When O on C's site in 4H-SiC (P63mc) (4H polytype, hexagonal (h) C site, charge +1, 1 unpaired electron, no free-carrier scattering, 1e20 defects/cm³, averaged over directions) is calculated with PBEsol (partly with r2SCAN force constants) + T-matrix and Boltzmann transport (remark: the same calculation in r2SCAN missed its lab check on dopants that give free carriers; the defect's scattering is probably a little low; leaves out scattering by the defect's spin or reorientation; from a small supercell, whose images affect the defect strongly), the lattice thermal conductivity at 200 K is 299 W/(m K), the lattice thermal conductivity at 400 K is 133 W/(m K) and the lattice thermal conductivity at 600 K is 91.1 W/(m K).